Simulation summary

hybrid DFT (HSE06) predicts that the ZrFeNiSi2(100) surface (I-4m2) (7.4 Å thick) has a near-Fermi-level density of states (DOS, window half-width ≈ 0.2 eV) of 0.573 states/eV per atom. r2SCAN+rVV10 gives the Nb2WTiO8(010) surface (Cmmm) (6.9 Å thick) a near-Fermi-level density of states (DOS, window half-width ≈ 0.2 eV) of 0.536 states/eV per atom. DFT-PBEsol gives the (101) surface of Ti3CoPd2 (P4/mmm) (10.8 Å film) a near-Fermi-level density of states (DOS, window half-width ≈ 0.2 eV) of 1.262 states/eV per atom and a highest spin moment of any atom of 0.000 μB. DFT (r2SCAN) gives PtPd2Ni4 (R3m) a near-Fermi-level density of states (DOS, window half-width ≈ 0.2 eV) of 0.714 states/eV per atom, a degree of spin polarisation around EF of -58.29 % and a highest spin moment of any atom of 1.042 μB. r2SCAN+SOC predicts that the Ti4Mo3(100) surface (C2/m) (9.5 Å thick) has a near-Fermi-level density of states (DOS, window half-width ≈ 0.2 eV) of 1.199 states/eV per atom. DFT-PBEsol gives the Nb2Co3Ge(10-10) surface (P63/mmc) (4.2 Å thick) a near-Fermi-level density of states (DOS, window half-width ≈ 0.2 eV) of 1.342 states/eV per atom. hybrid DFT (HSE06) gives the IrRhGe4(110) surface (I41/amd) (6.2 Å thick) a near-Fermi-level density of states (DOS, window half-width ≈ 0.2 eV) of 0.402 states/eV per atom. DFT (r2SCAN) gives Mg5Hf3 (P4/mmm) a near-Fermi-level density of states (DOS, window half-width ≈ 0.2 eV) of 0.624 states/eV per atom. optB88-vdW gives the Zr5Ru(100) surface (C2/m) (15.4 Å thick) a near-Fermi-level density of states (DOS, window half-width ≈ 0.2 eV) of 1.233 states/eV per atom. hybrid DFT (HSE06) predicts that SrLa2 (I4/mmm) has a near-Fermi-level density of states (DOS, window half-width ≈ 0.2 eV) of 1.054 states/eV per atom and an average band velocity magnitude at EF of 3.346 10⁵ m/s. r2SCAN+D3(BJ) gives the CaLaSi2(001) surface (Cmcm) (16.4 Å thick) a near-Fermi-level density of states (DOS, window half-width ≈ 0.2 eV) of 0.470 states/eV per atom. SOGGA predicts that the Heusler NbCo2Al(110) surface (Fm-3m) (6.3 Å thick) has a near-Fermi-level density of states (DOS, window half-width ≈ 0.2 eV) of 0.845 states/eV per atom, a degree of spin polarisation around EF of -3.00 % and a highest spin moment of any atom of 0.297 μB. DFT (r2SCAN) gives the BaNiGa3(100) surface (I4mm) (4.4 Å thick) a near-Fermi-level density of states (DOS, window half-width ≈ 0.2 eV) of 0.836 states/eV per atom. DFT (r2SCAN) predicts that the ordered Ta0.5Nb0.5Mo(010) surface (Cmm2) (9.2 Å thick) has a near-Fermi-level density of states (DOS, window half-width ≈ 0.2 eV) of 0.827 states/eV per atom. hybrid DFT (HSE06) predicts that W2Mo5 (I4/mmm) (remark: doubtful) has a near-Fermi-level density of states (DOS, window half-width ≈ 0.2 eV) of 0.413 states/eV per atom. MS0 predicts that PtNiAl2 (Fm-3m) has a near-Fermi-level density of states (DOS, window half-width ≈ 0.2 eV) of 0.383 states/eV per atom and an average band velocity magnitude at EF of 8.063 10⁵ m/s. DFT (r2SCAN) gives the MgIn2(010) surface (Cm) (5.0 Å thick) (remark: doubtful) a near-Fermi-level density of states (DOS, window half-width ≈ 0.2 eV) of 0.327 states/eV per atom. r2SCAN+SOC gives the Pd2Cu2Sn(100) surface (C2/m) (12.6 Å thick) a near-Fermi-level density of states (DOS, window half-width ≈ 0.2 eV) of 0.385 states/eV per atom. DFT-PBEsol predicts that the Pd2Ga2Al(0001) surface (P-3m1) (10.3 Å thick) has a near-Fermi-level density of states (DOS, window half-width ≈ 0.2 eV) of 0.308 states/eV per atom. DFT-PBEsol predicts that the (10-10) surface of Ti3MoRh2 (P-3m1) (11.3 Å film) has a near-Fermi-level density of states (DOS, window half-width ≈ 0.2 eV) of 0.666 states/eV per atom. DFT (r2SCAN) predicts that the CaPtGa2(010) surface (Cmcm) (15.1 Å thick) has a near-Fermi-level density of states (DOS, window half-width ≈ 0.2 eV) of 0.510 states/eV per atom. HSE12s gives the Mg8Au3Bi2(010) surface (Cmmm) (21.9 Å thick) a near-Fermi-level density of states (DOS, window half-width ≈ 0.2 eV) of 0.243 states/eV per atom. DFT (r2SCAN) gives the (101) surface of CaZn4Al2 (I4/mmm) (4.1 Å film) a near-Fermi-level density of states (DOS, window half-width ≈ 0.2 eV) of 0.527 states/eV per atom. rev-vdW-DF2 predicts that a 2D sheet of HfV2SnS8 (Pm) (2L) has a near-Fermi-level density of states (DOS, window half-width ≈ 0.2 eV) of 0.452 states/eV per atom, a degree of spin polarisation around EF of 75.62 % and a highest spin moment of any atom of 1.035 μB. hybrid DFT (HSE06) gives MgSc2Se (R-3m) a near-Fermi-level density of states (DOS, window half-width ≈ 0.2 eV) of 0.595 states/eV per atom and an average band velocity magnitude at EF of 4.252 10⁵ m/s. r2SCAN+rVV10 predicts that Y3RhNi (P21/m) has a near-Fermi-level density of states (DOS, window half-width ≈ 0.2 eV) of 0.728 states/eV per atom. DFT-PBEsol gives the (10-10) surface of Sc4Pd2CuIn (R-3m) (5.4 Å film) a near-Fermi-level density of states (DOS, window half-width ≈ 0.2 eV) of 0.833 states/eV per atom. DFT (LDA) predicts that the La3FeAl3Si2(10-10) surface (P-62m) (12.2 Å thick) has a near-Fermi-level density of states (DOS, window half-width ≈ 0.2 eV) of 0.402 states/eV per atom. MS1 gives the (11-20) surface of HfNbCN (P3m1) (7.8 Å film) a near-Fermi-level density of states (DOS, window half-width ≈ 0.2 eV) of 0.485 states/eV per atom. DFT-PBEsol predicts that the YGe(001) surface (I41/amd) (5.3 Å thick) (remark: doubtful) has a near-Fermi-level density of states (DOS, window half-width ≈ 0.2 eV) of 0.820 states/eV per atom. DFT (r2SCAN) gives the CaPd4In2(100) surface (I4/mcm) (7.9 Å thick) (remark: doubtful) a near-Fermi-level density of states (DOS, window half-width ≈ 0.2 eV) of 0.442 states/eV per atom. DFT (LDA) predicts that LaAg2Si2 (I4/mmm) has a near-Fermi-level density of states (DOS, window half-width ≈ 0.2 eV) of 0.260 states/eV per atom.